* trigonal Rh₃Zn₂Sn in P-3m1: r²SCAN imaginary dielectric function ε2 (interband only) at 3 eV 12, imaginary dielectric function ε2 (interband only) at 5 eV 4.7
* hexagonal FGT in P6₃/mmc: r2SCAN+rVV10 imaginary dielectric function ε2 (interband only) at 0.5 eV 17, imaginary dielectric function ε2 (interband only) at 0.75 eV 23, imaginary dielectric function ε2 (interband only) at 1 eV 22, imaginary dielectric function ε2 (interband only) at 1.25 eV 15, imaginary dielectric function ε2 (interband only) at 1.5 eV 22, imaginary dielectric function ε2 (interband only) at 2 eV 17
* cubic Cr₆RuSi in Pm-3: r²SCAN imaginary dielectric function ε2 (interband only) at 0.5 eV 72, imaginary dielectric function ε2 (interband only) at 0.75 eV 68, imaginary dielectric function ε2 (interband only) at 1 eV 59, imaginary dielectric function ε2 (interband only) at 1.25 eV 49, imaginary dielectric function ε2 (interband only) at 1.5 eV 42, imaginary dielectric function ε2 (interband only) at 2 eV 35
* orthorhombic Zr₅Pd in Cmmm: r²SCAN imaginary dielectric function ε2 (interband only) at 0.5 eV 115, imaginary dielectric function ε2 (interband only) at 0.75 eV 73, imaginary dielectric function ε2 (interband only) at 1 eV 51, imaginary dielectric function ε2 (interband only) at 1.25 eV 35, imaginary dielectric function ε2 (interband only) at 1.5 eV 28, imaginary dielectric function ε2 (interband only) at 2 eV 19